Simulation summary

Cl-adsorbed Si(100) (θ = 10.2 Cl/nm², clean starting surface: p(2×2), buckled dimers), lateral cell area of 1.18 nm² | r2SCAN+rVV10 (remark: a rebuilt layer, which a real surface needn't reach; from a provisional projection) | bond-averaged Cl-Si ICOHP for added Cl atoms with Si coordination number 1: -7.17 eV | mean Cl-Si bond order (ICOBI) for added Cl bonded to 1 Si: 0.89
initially bare NiSi(010), in the setting Pnma, whose b is the shortest axis, after adsorbing 0.9 Cl per nm², 1.13 nm² cell | r2SCAN+rVV10 (remark: from a provisional projection; the starting surface has a lower form) | bond-averaged Cl-Si ICOHP for added Cl atoms with Si coordination number 1: -6.62 eV | mean Cl-Si bond order (ICOBI) for added Cl bonded to 1 Si: 0.81